Relaxed structures from a DFT study of these cases:
- a Si dangling bond (backed by three N) with added S near the interface of Si3N4 on the polar faces of GaN
- a Si dangling bond (backed by three N) near the interface of Si3N4 on the polar faces of GaN

They can include metastable forms and reference structures, such as a clean host or a free molecule. Learned potentials proposed many of the starting structures, and made any amorphous part.

A periodic cell (Ga75H20N146SSi50, charge +1), relaxed in r2SCAN:
292
Lattice="11.4786 0 0 -0.4415 11.4701 0 -0.2932 -0.2245 23.9293" pbc="T T T"
H 7.42 10.193 0.015
N 10.21 1.216 0.475
N 0.069 6.62 0.559
N 9.274 4.378 0.723
N 1.73 0.418 0.828
N 7.052 1.937 0.796
N 3.908 2.682 0.845
N 6.265 4.903 0.766
N 2.213 8.832 0.825
N 10.584 9.622 0.79
N 4.337 11.052 0.773
N 0.842 3.557 0.856
N 3.111 5.738 0.856
N 8.359 7.332 0.946
N 5.324 8.051 0.883
N 7.481 10.37 1.006
Ga 8.789 2.477 1.295
Ga 6.575 0.227 1.418
Ga 0.464 1.669 1.377
Ga 4.819 6.221 1.358
Ga 1.842 7.003 1.361
Ga 10.184 7.831 1.373
Ga 0.89 10.165 1.385
Ga 9.285 10.95 1.352
Ga 3.417 0.867 1.463
Ga 5.743 3.108 1.469
Ga 2.656 4.055 1.485
Ga 11.032 4.862 1.454
Ga 7.941 5.541 1.499
Ga 3.962 9.302 1.496
Ga 7.048 8.587 1.573
N 0.399 1.73 3.345
N 8.836 2.49 3.289
N 4.867 6.292 3.348
N 1.736 7.071 3.344
N 10.148 7.836 3.325
N 9.262 10.927 3.315
N 6.573 0.176 3.38
N 3.513 0.929 3.407
N 5.698 3.236 3.395
N 2.619 3.983 3.419
N 11.016 4.818 3.363
N 7.925 5.534 3.404
N 3.949 9.342 3.409
N 0.854 10.111 3.357
N 7.043 8.596 3.47
Ga 1.72 0.434 3.998
Ga 10.136 1.225 4.009
Ga 7.054 1.966 3.978
Ga 3.938 2.712 4.046
Ga 0.85 3.496 4.015
Ga 9.258 4.253 4.006
Ga 6.144 5.017 4.027
Ga 3.075 5.794 3.977
Ga -0.006 6.592 4.029
Ga 8.394 7.326 4.034
Ga 2.159 8.846 4.02
Ga 10.573 9.636 3.989
Ga 7.491 10.413 4.013
Ga 5.267 8.058 4.051
Ga 4.385 11.137 4.053
N 7.034 1.977 5.938
N 9.242 4.268 5.948
N 3.049 5.801 5.941
N 10.555 9.644 5.942
N 1.712 0.452 5.965
N 10.121 1.219 5.965
N 3.927 2.735 5.987
N 0.836 3.505 5.964
N 6.139 5.026 5.963
N -0.04 6.579 5.969
N 8.369 7.34 5.967
N 5.25 8.086 5.983
N 2.152 8.871 5.966
N 7.478 10.409 5.96
N 4.369 11.153 5.995
Ga 6.582 0.201 6.605
Ga 3.47 0.958 6.625
Ga 0.406 1.727 6.635
Ga 8.788 2.486 6.596
Ga 5.698 3.238 6.596
Ga 2.602 4.022 6.604
Ga 11.006 4.785 6.6
Ga 7.908 5.549 6.569
Ga 4.807 6.295 6.601
Ga 1.738 7.082 6.595
Ga 10.128 7.875 6.608
Ga 7.024 8.62 6.576
Ga 3.916 9.364 6.606
Ga 0.833 10.147 6.627
Ga 9.239 10.907 6.615
N 8.769 2.5 8.544
N 5.676 3.241 8.544
N 11.001 4.796 8.549
N 7.888 5.57 8.502
N 4.794 6.294 8.545
N 1.724 7.095 8.535
N 7.002 8.632 8.517
N 3.897 9.361 8.545
N 6.556 0.199 8.563
N 3.453 0.973 8.578
N 0.399 1.732 8.605
N 2.585 4.025 8.56
N 10.117 7.911 8.553
N 0.826 10.157 8.597
N 9.224 10.915 8.573
Ga 9.212 4.306 9.129
Ga -0.048 6.609 9.14
Ga 8.34 7.362 9.118
Ga 5.239 8.09 9.134
Ga 10.095 1.233 9.201
Ga 7.001 1.984 9.189
Ga 3.905 2.758 9.213
Ga 0.84 3.521 9.245
Ga 6.135 5.024 9.152
Ga 3.017 5.808 9.197
Ga 2.139 8.866 9.224
Ga 7.452 10.401 9.184
Ga 4.323 11.145 9.167
Ga 1.716 0.451 9.288
Ga 10.553 9.687 9.285
N 8.334 7.393 11.032
N 10.06 1.258 11.142
N 9.188 4.353 11.051
N 6.132 5.002 11.1
N 2.99 5.818 11.142
N -0.072 6.651 11.058
N 5.232 8.064 11.069
N 4.267 11.108 11.102
N 6.987 1.974 11.157
N 3.889 2.776 11.173
N 0.816 3.542 11.241
N 2.13 8.85 11.183
N 7.425 10.406 11.151
N 1.718 0.449 11.279
N 10.546 9.759 11.316
Ga 10.947 4.885 11.648
Ga 6.47 0.165 11.696
Ga 8.767 2.579 11.698
Ga 7.859 5.639 11.701
Ga 4.785 6.268 11.686
Ga 10.078 7.916 11.728
Ga 6.984 8.602 11.694
Ga 3.918 9.299 11.74
Ga 3.495 0.984 11.845
Ga 5.664 3.239 11.769
Ga 1.659 7.066 11.815
Ga 0.344 1.73 11.858
Ga 2.587 4.07 11.916
Ga 9.118 11.014 11.864
Ga 0.91 10.125 12.01
H 0.2 1.54 13.398
N 6.066 -0.016 13.518
H 3.843 1.175 13.453
N 8.922 2.973 13.553
N 10.757 5.226 13.579
N 8.043 5.793 13.619
N 4.973 6.123 13.582
N 9.955 7.846 13.628
N 6.943 8.298 13.584
N 1.356 7.157 13.738
N 4.009 8.707 13.733
N 2.909 4.294 13.799
N 8.989 0.02 13.93
N 5.54 3.161 13.851
H -0.049 4.566 13.996
N 1.502 9.859 13.972
H 6.508 3.401 14.098
Si 9.114 4.598 14.072
Si 8.358 7.434 14.135
H 4.225 9.645 14.109
Si 5.448 7.632 14.172
Si 4.52 4.671 14.332
Si -0.265 6.86 14.259
H 0.399 2.692 14.43
Si 5.512 1.324 14.509
Si 2.325 8.379 14.465
H 9.282 10.995 14.488
Si 6.917 11.191 14.593
Si 8.776 1.734 14.704
N 0.505 3.421 15.144
N 7.188 1.386 15.245
Si 2.13 3.923 15.263
Si 0.825 10.634 15.27
N 1.464 0.842 15.541
N 9.165 4.369 15.745
N 10.597 10.698 15.701
N 8.415 7.855 15.847
N 4.593 0.465 15.87
N 10.02 1.871 15.938
N 3.314 2.773 15.869
N 5.63 7.664 15.888
N 6.536 10.176 15.888
N -0.45 6.789 16.016
Si 10.563 3.487 16.15
N 4.682 4.859 16.064
N 2.723 8.087 16.151
Si -0.163 0.853 16.301
Si 2.978 1.205 16.291
H 8.998 5.155 16.359
N 1.918 5.255 16.424
Si 6.986 8.595 16.41
Si 4.528 3.367 16.948
Si 9.729 7.574 16.911
Si 4.303 7.977 16.856
N 1.2 10.068 16.92
Si 5.22 10.868 16.863
H 6.379 2.036 16.973
Si 0.463 5.789 17.146
Si 3.431 5.412 17.183
Si -0.457 10.237 17.318
N 4.182 9.612 17.496
N 5.667 2.345 17.645
N 11.056 4.177 17.612
Si 2.441 9.204 17.583
H 6.708 5.851 17.936
N 10.21 8.94 17.942
N 11.233 0.384 18.037
N 2.588 1.4 17.95
N 6.833 0.112 18.122
N 9.295 6.407 18.097
N 3.988 6.75 18.052
N 7.05 8.78 18.119
N 3.577 4.058 18.24
H 2.049 0.667 18.386
H 8.845 2.121 18.556
N 0.489 6.816 18.556
Si 7.845 5.9 18.872
Si 7.344 10.361 18.854
Si 5.856 1.241 19.049
Si 2.718 2.779 18.961
Si 10.124 3.924 19.054
N 2.046 8.881 19.315
N 9.461 2.209 19.377
N 8.442 4.383 19.386
Si 10.48 6.521 19.356
Si 10.333 0.658 19.518
N 8.941 10.67 19.552
Si 6.466 8.142 19.67
Si 10.071 9.295 19.658
Si 4.049 6.461 19.768
N 4.948 -0.061 19.904
Si 1.446 7.351 19.93
N 1.334 3.074 19.983
N 3.899 2.359 20.123
N 10.948 5.01 20.079
N 4.813 8.038 20.147
N 6.421 2.454 20.218
N 2.412 5.958 20.211
N 7.461 6.886 20.228
N 9.858 7.771 20.329
N 6.626 9.767 20.295
N 2.158 0.357 20.492
Si 7.826 3.284 20.515
N 5.112 5.238 20.499
Si 1.131 4.709 20.619
N -0.045 9.913 20.579
Si 1.709 10.094 20.577
Si 5.017 3.458 20.724
Si 3.798 0.777 20.784
Si 4.757 9.758 20.762
Si 1.162 1.63 21.064
H -0.409 10.689 21.143
N 11.015 0.943 21.172
Si 8.645 7.369 21.478
N 0.644 7.427 21.596
H 0.094 8.284 21.599
N 3.117 9.848 21.656
Si 7.243 10.1 21.897
S 5.445 6.1 22.067
N 8.385 0.307 22.181
N 7.619 3.865 22.166
N 0.8 4.865 22.33
N 8.191 8.759 22.32
N 4.768 3.377 22.428
N 9.536 6.008 22.382
N 5.518 10.129 22.371
N 4.066 0.858 22.466
N 1.768 2.328 22.533
Si 9.863 1.235 22.574
N 10.259 3.012 22.554
H 7.636 0.784 22.704
Si -0.164 6.257 22.673
Si 9.121 4.343 22.893
Si 4.036 10.763 22.949
Si 6.043 4.334 23.006
Si 3.515 2.334 23.056
Si 0.493 3.372 23.069
H 1.974 8.606 23.732
H 10.206 9.384 23.699
H 5.065 7.925 23.795
H 8.005 7.233 23.863

A periodic cell (Ga75H20N146SSi50, charge +1), relaxed in r2SCAN:
292
Lattice="11.4786 0 0 -0.4415 11.4701 0 -0.2932 -0.2245 23.9293" pbc="T T T"
H 7.227 10.409 0.036
N 10.151 1.257 0.444
N 0.04 6.662 0.54
N 6.12 5.124 0.639
N 9.17 4.441 0.666
N 1.685 0.476 0.841
N 6.979 2.029 0.779
N 3.821 2.775 0.828
N 0.748 3.591 0.834
N 2.166 8.907 0.848
N 10.541 9.678 0.786
N 4.298 11.154 0.823
N 3.043 5.825 0.862
N 8.304 7.428 0.913
N 5.251 8.174 0.984
N 7.415 10.467 1.024
Ga 8.729 2.542 1.249
Ga 10.139 7.882 1.346
Ga 9.235 11.009 1.336
Ga 0.393 1.71 1.372
Ga 5.684 3.263 1.35
Ga 10.941 4.91 1.414
Ga 7.838 5.63 1.418
Ga 4.729 6.338 1.415
Ga 1.778 7.077 1.381
Ga 0.837 10.229 1.4
Ga 6.536 0.345 1.48
Ga 3.355 0.968 1.479
Ga 2.564 4.14 1.469
Ga 7.003 8.678 1.587
Ga 3.893 9.405 1.55
N 0.349 1.775 3.341
N 8.791 2.54 3.26
N 5.65 3.32 3.324
N 10.96 4.868 3.331
N 7.866 5.591 3.344
N 10.105 7.882 3.306
N 9.217 10.973 3.307
N 6.529 0.245 3.417
N 3.468 0.997 3.416
N 2.559 4.044 3.406
N 4.808 6.359 3.382
N 1.688 7.131 3.36
N 0.81 10.164 3.369
N 7.005 8.658 3.484
N 3.896 9.416 3.454
Ga 1.675 0.489 4.003
Ga 10.085 1.274 3.998
Ga 7.003 2.052 3.954
Ga 3.901 2.787 4.021
Ga 0.795 3.545 4
Ga 9.2 4.307 3.968
Ga 6.099 5.076 4.011
Ga 3.019 5.846 3.989
Ga -0.057 6.635 4.018
Ga 8.35 7.369 4.015
Ga 2.109 8.901 4.044
Ga 10.527 9.68 3.984
Ga 7.454 10.472 4.025
Ga 5.226 8.125 4.065
Ga 4.338 11.208 4.077
N 7.001 2.02 5.924
N 9.209 4.302 5.921
N 10.525 9.672 5.942
N 1.684 0.484 5.97
N 10.088 1.25 5.959
N 3.902 2.774 5.972
N 0.804 3.535 5.954
N 6.113 5.061 5.952
N 3.018 5.832 5.95
N -0.071 6.607 5.963
N 8.342 7.368 5.955
N 5.223 8.123 5.997
N 2.122 8.902 5.986
N 7.451 10.444 5.97
N 4.339 11.191 6.013
Ga 6.558 0.24 6.604
Ga 3.442 0.997 6.626
Ga 0.374 1.757 6.629
Ga 8.758 2.52 6.583
Ga 5.671 3.273 6.592
Ga 2.573 4.049 6.598
Ga 10.973 4.812 6.589
Ga 7.882 5.577 6.562
Ga 4.781 6.325 6.599
Ga 1.706 7.109 6.599
Ga 10.1 7.901 6.605
Ga 7.002 8.649 6.578
Ga 3.891 9.397 6.618
Ga 0.803 10.178 6.633
Ga 9.214 10.936 6.616
N 8.756 2.508 8.537
N 5.667 3.249 8.543
N 10.988 4.802 8.542
N 7.88 5.577 8.499
N 4.786 6.3 8.546
N 1.713 7.101 8.54
N 6.997 8.638 8.522
N 6.547 0.207 8.564
N 3.444 0.982 8.582
N 0.387 1.739 8.602
N 2.574 4.03 8.558
N 10.107 7.918 8.554
N 3.89 9.37 8.558
N 0.815 10.165 8.604
N 9.214 10.921 8.575
Ga 9.201 4.31 9.129
Ga -0.059 6.611 9.14
Ga 8.333 7.365 9.123
Ga 5.234 8.094 9.139
Ga 10.083 1.239 9.197
Ga 6.992 1.989 9.19
Ga 3.897 2.764 9.213
Ga 0.829 3.525 9.239
Ga 6.129 5.029 9.152
Ga 3.01 5.811 9.194
Ga 2.132 8.871 9.225
Ga 7.443 10.406 9.187
Ga 4.318 11.154 9.176
Ga 1.708 0.457 9.29
Ga 10.544 9.69 9.289
N 8.345 7.374 11.04
N 10.064 1.239 11.139
N 9.195 4.333 11.055
N 6.143 4.983 11.102
N 3.001 5.8 11.141
N -0.064 6.634 11.061
N 5.246 8.045 11.078
N 4.28 11.093 11.117
N 6.994 1.95 11.161
N 3.9 2.757 11.172
N 0.824 3.524 11.239
N 2.144 8.833 11.185
N 7.433 10.387 11.157
N 1.729 0.432 11.285
N 10.557 9.741 11.326
Ga 10.957 4.865 11.649
Ga 6.483 0.141 11.718
Ga 8.773 2.557 11.699
Ga 7.87 5.618 11.713
Ga 4.794 6.246 11.69
Ga 10.089 7.896 11.736
Ga 6.999 8.582 11.705
Ga 3.932 9.278 11.747
Ga 5.676 3.215 11.767
Ga 1.672 7.048 11.81
Ga 3.506 0.968 11.854
Ga 0.349 1.71 11.855
Ga 2.599 4.048 11.908
Ga 9.128 10.994 11.866
Ga 0.93 10.103 12.013
H 0.202 1.488 13.39
N 6.1 -0.078 13.55
H 3.88 1.134 13.466
N 8.936 2.922 13.559
N 10.788 5.18 13.584
N 8.075 5.753 13.635
N 5.001 6.073 13.587
N 9.991 7.802 13.638
N 6.978 8.259 13.598
N 1.399 7.108 13.737
N 4.055 8.652 13.744
N 2.958 4.215 13.786
N 9.015 -0.039 13.944
N 5.586 3.104 13.854
H -0.018 4.512 13.992
N 1.576 9.801 13.973
H 6.557 3.341 14.089
Si 9.143 4.547 14.079
Si 8.395 7.393 14.149
H 4.268 9.59 14.119
Si 5.488 7.577 14.181
Si 4.565 4.606 14.323
Si -0.221 6.814 14.258
H 0.429 2.608 14.425
Si 5.553 1.268 14.537
Si 2.382 8.314 14.474
H 9.319 10.934 14.481
Si 6.952 11.123 14.63
Si 8.813 1.677 14.712
N 0.543 3.347 15.125
Si 2.167 3.845 15.239
N 7.227 1.326 15.277
Si 0.895 10.568 15.27
N 1.51 0.774 15.543
N 9.204 4.297 15.747
N 10.669 10.6 15.687
N 4.64 0.403 15.922
N 10.078 1.795 15.92
N 3.367 2.706 15.878
N 5.679 7.595 15.898
N 8.458 7.813 15.869
N 6.587 10.116 15.949
N -0.385 6.757 16.01
N 4.718 4.795 16.056
Si 10.612 3.418 16.153
N 2.803 8.008 16.171
Si -0.127 0.759 16.3
Si 3.014 1.141 16.305
H 9.06 5.087 16.361
N 1.936 5.206 16.354
Si 7.019 8.517 16.451
Si 9.807 7.541 16.892
Si 4.371 7.883 16.896
N 1.287 9.991 16.922
Si 5.256 10.803 16.915
H 6.424 2.025 16.999
Si 4.559 3.322 16.976
Si 3.435 5.373 17.108
Si 0.497 5.709 17.138
Si -0.371 10.147 17.305
N 11.085 4.156 17.596
Si 2.506 9.112 17.61
N 4.252 9.518 17.573
N 5.737 2.341 17.699
H 6.811 6.004 17.871
N 10.286 8.871 17.942
N -0.18 0.249 18.026
N 2.597 1.343 17.952
N 9.417 6.387 18.082
N 4.054 6.631 18.071
N 6.862 0.031 18.188
N 3.523 4.026 18.209
N 6.999 8.645 18.191
H 2.02 0.622 18.363
H 8.81 2.075 18.514
N 0.626 6.703 18.576
Si 7.96 5.927 18.789
Si 2.652 2.739 18.936
Si 7.321 10.234 18.904
Si 10.075 3.819 19.031
Si 6.006 1.268 19.098
N 9.631 2.138 19.114
N 8.363 4.341 19.275
Si 10.322 0.614 19.437
Si 10.591 6.462 19.36
N 2.154 8.775 19.351
N 8.92 10.575 19.541
Si 10.118 9.236 19.647
Si 4.218 5.842 19.655
Si 6.442 7.93 19.758
N 4.972 0.063 19.912
N 1.24 2.967 19.932
Si 1.653 7.178 19.939
N 5.487 4.667 20.072
N 10.909 4.924 20.063
N 3.741 2.338 20.17
N 2.519 5.684 20.22
N 7.576 6.79 20.256
N 9.952 7.716 20.323
N 6.473 2.336 20.393
Si 7.149 3.938 20.385
N 4.924 7.274 20.433
N 6.49 9.6 20.351
N 2.127 0.28 20.509
Si 1.745 10.024 20.549
Si 1.086 4.583 20.604
N -0.004 9.851 20.572
Si 3.723 0.776 20.799
Si 4.969 3.213 20.792
Si 4.866 10.145 20.873
Si 1.099 1.566 21.043
N 10.97 0.889 21.139
H -0.362 10.656 21.102
Si 8.743 7.336 21.47
H 0.237 8.195 21.49
N 0.768 7.326 21.553
N 3.254 9.933 21.628
Si 7.31 10.085 21.93
N 8.39 0.268 22.128
N 7.371 4.302 22.114
S 5.173 6.882 22.146
N 0.765 4.806 22.315
N 8.264 8.753 22.27
N 4.562 3.621 22.405
N 9.572 6.015 22.368
N 5.602 10.38 22.443
H 7.576 0.796 22.462
N 4.038 0.977 22.473
Si 9.809 1.25 22.51
N 1.65 2.295 22.519
N 10.109 3.022 22.507
Si -0.134 6.229 22.658
Si 8.971 4.395 22.822
Si 5.789 4.788 22.816
Si 3.395 2.451 23.043
Si 0.36 3.343 23.046
Si 4.077 10.921 23.033
H 10.185 9.445 23.694
H 7.945 7.371 23.835
H 1.946 8.668 23.758
H 4.974 8.017 23.891

A periodic cell (Ga75H20N146SSi50, charge +2, net moment 1 μB), relaxed in r2SCAN:
292
Lattice="11.4786 0 0 -0.4415 11.4701 0 -0.2932 -0.2245 23.9293" pbc="T T T"
H 7.26 10.263 0.02
N 10.157 1.238 0.439
N 0.027 6.631 0.536
N 9.182 4.405 0.682
N 1.684 0.437 0.831
N 6.987 1.967 0.786
N 3.834 2.707 0.831
N 0.76 3.567 0.828
N 6.134 4.974 0.771
N 2.17 8.867 0.831
N 10.534 9.638 0.776
N 4.3 11.088 0.774
N 8.29 7.362 0.928
N 3.049 5.781 1.026
N 5.268 8.132 1.003
N 7.421 10.407 1.007
Ga 8.733 2.495 1.253
Ga 10.116 7.849 1.344
Ga 9.231 10.978 1.315
Ga 6.53 0.27 1.441
Ga 0.391 1.669 1.358
Ga 5.689 3.154 1.426
Ga 10.942 4.872 1.421
Ga 4.833 6.299 1.432
Ga 1.71 7.094 1.395
Ga 0.827 10.194 1.383
Ga 3.37 0.885 1.458
Ga 2.552 3.994 1.489
Ga 7.859 5.564 1.466
Ga 3.9 9.369 1.538
Ga 7.024 8.637 1.608
N 0.355 1.743 3.332
N 8.792 2.504 3.266
N 10.964 4.831 3.336
N 1.694 7.085 3.348
N 10.104 7.845 3.305
N 9.218 10.94 3.294
N 6.529 0.196 3.395
N 3.47 0.949 3.403
N 5.648 3.258 3.372
N 2.567 4.009 3.405
N 7.87 5.55 3.381
N 4.801 6.311 3.382
N 3.896 9.374 3.444
N 0.81 10.122 3.355
N 7.009 8.616 3.499
Ga 1.677 0.449 3.992
Ga 10.089 1.236 3.992
Ga 7.012 1.991 3.965
Ga 3.902 2.727 4.039
Ga 0.788 3.506 4.006
Ga 9.204 4.263 3.986
Ga 6.103 5.023 4.028
Ga 3.02 5.806 4.014
Ga -0.066 6.598 4.021
Ga 8.355 7.332 4.033
Ga 2.113 8.873 4.039
Ga 10.525 9.648 3.977
Ga 7.457 10.437 4.021
Ga 5.226 8.093 4.068
Ga 4.344 11.167 4.072
N 7.003 1.986 5.931
N 9.212 4.272 5.932
N 10.525 9.645 5.934
N 1.684 0.454 5.96
N 10.091 1.222 5.953
N 3.896 2.742 5.981
N 0.808 3.508 5.953
N 6.109 5.032 5.963
N 3.018 5.802 5.957
N -0.066 6.58 5.96
N 8.344 7.339 5.966
N 5.222 8.089 5.995
N 2.122 8.87 5.977
N 7.451 10.416 5.966
N 4.34 11.161 6.008
Ga 6.558 0.208 6.607
Ga 3.44 0.962 6.627
Ga 0.376 1.727 6.625
Ga 8.761 2.489 6.586
Ga 5.671 3.241 6.595
Ga 2.572 4.018 6.61
Ga 10.975 4.786 6.592
Ga 7.882 5.549 6.568
Ga 4.783 6.297 6.611
Ga 1.706 7.083 6.605
Ga 10.102 7.877 6.605
Ga 7.003 8.623 6.578
Ga 3.89 9.369 6.615
Ga 0.802 10.15 6.625
Ga 9.215 10.91 6.612
N 8.757 2.492 8.537
N 5.663 3.233 8.546
N 10.99 4.786 8.542
N 7.876 5.56 8.502
N 1.716 7.081 8.543
N 6.993 8.622 8.519
N 6.545 0.19 8.565
N 3.441 0.963 8.581
N 0.387 1.723 8.597
N 2.574 4.013 8.566
N 4.784 6.283 8.555
N 10.108 7.899 8.551
N 3.889 9.351 8.552
N 0.815 10.145 8.594
N 9.214 10.906 8.569
Ga 9.202 4.295 9.125
Ga -0.059 6.596 9.139
Ga 8.332 7.35 9.117
Ga 5.232 8.08 9.139
Ga 10.084 1.223 9.194
Ga 6.994 1.974 9.184
Ga 3.896 2.742 9.212
Ga 0.826 3.508 9.238
Ga 6.127 5.013 9.156
Ga 3.01 5.793 9.202
Ga 2.131 8.855 9.221
Ga 7.444 10.392 9.182
Ga 4.315 11.136 9.172
Ga 1.702 0.438 9.286
Ga 10.543 9.675 9.28
N 9.196 4.334 11.049
N 8.342 7.371 11.033
N 10.064 1.238 11.135
N 6.14 4.98 11.112
N -0.061 6.628 11.058
N 5.242 8.039 11.078
N 7.432 10.386 11.149
N 4.275 11.085 11.109
N 6.993 1.954 11.154
N 3.898 2.745 11.179
N 0.826 3.521 11.244
N 3.005 5.788 11.162
N 2.144 8.822 11.18
N 1.716 0.422 11.273
N 10.553 9.736 11.312
Ga 10.953 4.863 11.648
Ga 6.479 0.145 11.695
Ga 8.774 2.558 11.693
Ga 7.874 5.618 11.708
Ga 4.801 6.247 11.697
Ga 10.088 7.893 11.722
Ga 6.998 8.583 11.695
Ga 3.929 9.276 11.744
Ga 5.675 3.212 11.757
Ga 1.669 7.045 11.809
Ga 3.491 0.946 11.861
Ga 0.346 1.703 11.856
Ga 2.604 4.029 11.882
Ga 9.129 10.992 11.858
Ga 0.921 10.094 11.998
H 3.782 1.12 13.443
H 0.203 1.541 13.398
N 6.114 -0.023 13.528
N 8.935 2.945 13.547
N 10.777 5.194 13.581
N 8.065 5.769 13.631
N 4.992 6.096 13.607
N 9.997 7.81 13.621
N 6.978 8.274 13.588
N 1.414 7.081 13.745
N 4.054 8.669 13.743
N 2.987 4.242 13.836
N 9.037 -0.018 13.921
N 5.592 3.125 13.879
H -0.035 4.526 13.993
N 1.551 9.778 13.953
H 6.575 3.359 14.074
Si 9.135 4.565 14.079
Si 8.399 7.412 14.141
H 4.254 9.608 14.121
Si 5.492 7.615 14.195
Si -0.228 6.823 14.26
H 0.45 2.676 14.447
Si 4.626 4.639 14.383
Si 5.625 1.306 14.547
Si 2.385 8.315 14.482
H 9.336 10.954 14.47
Si 6.973 11.153 14.595
Si 8.842 1.699 14.698
N 0.538 3.414 15.154
Si 0.888 10.581 15.239
N 7.263 1.352 15.266
Si 2.133 3.944 15.317
N 1.525 0.796 15.477
N 10.668 10.641 15.67
N 9.187 4.326 15.75
N 8.471 7.853 15.845
N 4.656 0.479 15.876
N 10.098 1.834 15.902
N 3.325 2.777 15.858
N 5.695 7.636 15.906
N 6.581 10.161 15.903
N -0.39 6.784 16.009
N 4.739 4.828 16.102
Si 3.022 1.165 16.239
Si 10.594 3.461 16.177
N 2.805 8.024 16.171
Si -0.103 0.799 16.267
H 9.028 5.121 16.355
N 1.958 5.271 16.423
Si 7.043 8.583 16.424
Si 9.802 7.583 16.893
Si 4.379 7.924 16.903
N 1.288 10.024 16.88
Si 5.276 10.862 16.893
H 6.439 2.046 17.039
Si 4.572 3.345 16.986
Si 3.463 5.398 17.218
Si 0.484 5.762 17.159
Si -0.363 10.194 17.291
N 4.243 9.584 17.504
N 11.074 4.21 17.612
Si 2.507 9.164 17.59
N 5.712 2.346 17.698
H 6.803 6.025 17.837
N 2.6 1.358 17.892
N 10.302 8.913 17.934
N -0.127 0.319 17.993
N 6.862 0.116 18.145
N 9.392 6.429 18.083
N 4.077 6.693 18.108
N 7.113 8.78 18.13
H 1.972 0.647 18.246
N 3.517 3.984 18.189
H 8.773 2.133 18.6
N 0.586 6.753 18.584
Si 7.922 5.986 18.792
Si 2.675 2.715 18.932
Si 7.394 10.37 18.86
Si 5.925 1.255 19.128
N 9.651 2.202 19.112
Si 10.073 3.881 19.054
N 8.368 4.425 19.343
N 2.101 8.844 19.318
Si 10.375 0.685 19.411
Si 10.554 6.508 19.374
N 8.993 10.677 19.489
Si 10.112 9.292 19.639
Si 6.525 8.15 19.676
N 4.985 -0.066 19.928
Si 4.265 6.303 19.857
Si 1.589 7.27 19.926
N 1.305 3.025 19.955
N 3.817 2.28 20.107
N 10.937 4.973 20.082
N 4.885 7.994 20.148
N 5.425 4.88 20.155
N 2.546 5.851 20.233
N 7.487 6.871 20.234
N 6.408 2.46 20.34
N 9.892 7.767 20.316
N 6.66 9.77 20.3
Si 7.147 4.005 20.438
N 2.139 0.315 20.477
Si 1.134 4.653 20.605
N -0.026 9.881 20.594
Si 1.716 10.058 20.564
Si 3.772 0.715 20.782
Si 4.907 3.325 20.755
Si 4.798 9.763 20.771
Si 1.131 1.589 21.043
N 10.991 0.937 21.127
H -0.386 10.688 21.118
Si 8.684 7.382 21.47
H 0.17 8.236 21.521
N 0.704 7.366 21.556
N 3.145 9.871 21.645
Si 7.27 10.104 21.906
N 8.363 0.297 22.141
N 7.362 4.272 22.176
N 0.8 4.835 22.331
N 8.227 8.768 22.314
N 4.548 3.55 22.416
N 9.541 6.023 22.359
S 5.095 6.546 22.39
N 5.534 10.145 22.384
H 7.568 0.826 22.521
N 4.06 0.902 22.462
Si 9.806 1.258 22.493
N 1.675 2.292 22.529
N 10.13 3.039 22.516
Si -0.168 6.239 22.635
Si 8.974 4.394 22.838
Si 4.049 10.799 22.949
Si 3.421 2.36 23.039
Si 0.382 3.348 23.032
Si 5.785 4.648 22.956
H 1.944 8.644 23.738
H 10.162 9.399 23.684
H 7.917 7.295 23.848
H 5.04 7.982 23.911
